Simulation summary

Within DFT (PBEsol), Fe2Ni5 (space group No. 12) is found to have a shortest interatomic distance of 2.441 Å. Within HSEsol, Li2TiO3 (010) (space group No. 15) (thickness t = 8.6 Å) is found to have an E_vac − E_CBM of 3.78 eV. Within DFT (PBEsol), a sulfur-for-iodine substitution (S_I) (site 1 of 2) in a sheet of ZrI2 (1-in-24 replacement) is found to have a total magnetization of the cell of 1 μ_B and a largest on-site spin moment of 0.246 μ_B. GeSi5 (001) (space group No. 13) (H-terminated 12.3 Å slab) was studied in r2SCAN+rVV10, where its computed electronic band gap equals 1.32 eV. KGaSe2 (001) (space group No. 15) (thickness t = 16.1 Å) was studied in hybrid DFT (HSE06), where its VBM depth below vacuum equals 5.93 eV. Within r2SCAN+rVV10, the (10-10) surface of MgCu5 (space group R32) (3.9 Å film) is found to have a surface energy σ of 1.76 J m-2. Within hybrid DFT (HSE06), Ag3Sn (space group No. 194) is found to have a mean density of states in a window of roughly ±0.4 eV centred on E_F of 0.226 states/eV per atom. ZnO2 (space group Pa-3) was studied in hybrid DFT (HSE06), where its length of lattice vector a equals 4.896 Å, its crystallographic density D_x equals 5.510 g cm⁻³, its avg. NN distance r_NN equals 1.677 Å and its shortest interatomic distance equals 1.460 Å. Measurements on ZnO2 (Pa-3) find a = 4.871 Å (cubic, X-ray diffraction) and a density of 5.5 g/cm³ (298 K). Within PET-MAD-S 1.6 (machine-learned potential), the (11-20) surface of Y3AsS2 (space group P-3m1) (5.9 Å film) is found to have a surface energy σ of 1.30 J m-2. Within DFT (PBEsol), Hf5Ru4Co (space group No. 123) is found to have a ΔE_f of -0.68 eV/atom. Within r2SCAN+rVV10, a neutral oxygen vacancy defect (Vac_O) (next to 2 Be) in Cs2BeO2 (space group No. 12) (relative to the pure elements, supercell of 30 atoms) (remark: doubtful: it includes the strain energy of another functional's geometry) is found to have a ΔE_f of 6.10 eV. Within rev-vdW-DF2, a neutral La-on-Al antisite (4-fold site) in La2Pt4Al3Sn (space group P-4m2) (30-atom cell, from the pure elements) (remark: doubtful: it includes the strain energy of another functional's geometry) is found to have a ΔE_f of 0.99 eV. Within HISS, CdHg4SeTe4 (010) (space group No. 44) (thickness t = 9.1 Å) is found to have a VBM depth below vacuum of 5.71 eV. A neutral Rh vacancy (11-fold site) in ScRh6As4 (space group P-6m2) (33-atom cell, from the pure elements) was studied in optPBE-vdW (remark: doubtful: it includes the strain energy of another functional's geometry), where its ΔE_f equals 0.43 eV. A (100) film of YPdBC (about 9 Å thick (on the ordered crystal's own axes), with Pt for the outermost Pd) was studied in hybrid DFT (HSE06), where its vacuum work function equals 3.71 eV. Within hybrid DFT (HSE06), a tungsten-for-zirconium substitution (W_Zr) (4-fold site) in Zr5Si2As (space group No. 69) (1-in-20 replacement) is found to have a mean density of states in a window of roughly ±0.4 eV centred on E_F of 0.574 states/eV per atom. H2MnPCO6 (space group No. 12) was studied in PBEsol+DMFT, where its largest long-lived d-shell local moment in the paramagnetic state equals 4.875 μ_B and its largest instantaneous d-electron local moment equals 4.887 μ_B. Within DFT (r2SCAN), CsLiTeCl6 (11-20) (space group No. 149) (thickness t = 9.9 Å) is found to have an E_vac − E_CBM of 4.85 eV. Within SevenNet-l3i5 (machine-learned potential), a neutral iridium-on-magnesium antisite defect (Ir_Mg) in MgIr2In (space group No. 123) (relative to the pure elements, supercell of 32 atoms) is found to have a ΔE_f of 1.29 eV. A neutral indium-on-platinum antisite defect (In_Pt) in SrMg2PtIn (space group No. 107) (relative to the pure elements, supercell of 25 atoms) was studied in DFT (r2SCAN), where its ΔE_f equals 1.35 eV. A hafnium-for-zirconium substitution (Hf_Zr) (site 3 of 3) in ScZr5Ru4 (space group No. 123) (1-in-20 replacement) was studied in OFR2, where its mean density of states in a window of roughly ±0.4 eV centred on E_F equals 0.765 states/eV per atom. HfCuGe2 (101) (space group No. 129) (thickness t = 10.4 Å) was studied in r2SCAN+SOC, where its vacuum work function equals 4.92 eV. Within hybrid DFT (HSE06), CoAsS (space group Pca21) is found to have a computed max. energy gap near E_F of 1.737 eV and a computed HOMO-LUMO gap of 1.737 eV. Measurements on it find a band gap of 0.75 eV (cobaltite, 298 K). Within BEEF-vdW, a tin-for-indium substitution (Sn_In) (site 1 of 4) in In2SeS (space group No. 186) (1-in-24 replacement) (remark: doubtful: the moment doesn't fit the electron count, so bands are partly filled on this k-mesh) is found to have a total magnetization of the cell of 0.871 μ_B and a largest on-site spin moment of 0.143 μ_B.